First-principles data

PW91 run on Sn2SiC3 (Cm) finished: calculated energy band gap = 0.00 eV
hybrid DFT (HSE06) run on ordered AlP0.25As0.5Sb0.25 (Pm), +2.4% uniaxial strain parallel to [001] finished: calculated energy band gap = 1.30 eV
DFT (PBEsol) run on Cr2WAlN4 (P3m1) (remark: doubtful) finished: calculated energy band gap = 0.00 eV
DFT (PBEsol) run on LaTaO4 (P-4m2) finished: calculated energy band gap = 1.98 eV
GLLB-SC run on ordered InTe0.25Se0.5S0.25, ultrathin sheet finished: calculated energy band gap = 2.31 eV
rSCAN run on InGa6YN8 (P-42m) finished: calculated energy band gap = 1.56 eV
hybrid DFT (HSE06) run on ordered PbZr0.5Ti0.5O3 (P4mm) (remark: doubtful: differences from other cells or methods may come from unequal k-meshes, smearings or other settings) finished: calculated energy band gap = 3.49 eV
DFT (PBE) run on Nb3V3As2 (R32), +0.8% uniaxial strain along [11-20] finished: calculated energy band gap = 0.00 eV
DFT (LDA) run on vacancy-ordered double perovskite Cs2SnI6 (remark: doubtful: the gap is so narrow that the bands may be crossed or inverted) finished: calculated energy band gap = 0.08 eV
GW (G₀W₀@PBE) run on ordered In0.5Al0.5N (P-6m2) finished: calculated energy band gap = 1.81 eV [experiment: In0.5Al0.5N (alloy, wurtzite, P63mc): optical gap 2.56 eV (film, sputtered on sapphire, degenerate n-type 10^20-10^21 cm-3, Burstein-Moss shifted)]
PBE0@PBE run on LaYAl2O6 (P4/mmm), +0.8% uniaxial strain parallel to [001] finished: calculated energy band gap = 5.53 eV
BLYP run on Zr2HfO6 (I4/mmm), external pressure of 6 GPa finished: calculated energy band gap = 3.41 eV
HSE06@PBE run on ZrO2 (Pnma) finished: calculated energy band gap = 6.23 eV [experiment: ZrO2 (phase not stated): band gap 5.8 eV]
DFT (PBEsol) run on SnZr3Ge4 (P-43m) finished: calculated energy band gap = 0.00 eV
DFT (PBE) run on ordered Al0.5In1.5O3 (Cm) finished: calculated energy band gap = 1.20 eV
LDA (VWN) run on Co2Ge (Pnma) finished: calculated energy band gap = 0.00 eV [experiment: Co2Ge (hexagonal, P63/mmc): band gap 0 eV (metallic, no gap)]